Calculated properties

Crystal; Symmetry; Case; Theory; Remark; Result
trigonal GaCrVC; P3m1; ordered, space group P3m1, 33% unlike pairs; r2SCAN; -; "mass density 6.742 g/cm³; mean NN distance 2.143 angstrom; lattice parameter a 2.896 angstrom; unit cell dimension c 25.04 angstrom"
monoclinic PbRb₂Cl₄; C2/m; -; PET-OMat-S (machine-learned potential); doubtful: it relaxed to a cell whose proportions differ from the given one's by over 8%; volume per atom 35.3 Å^3/atom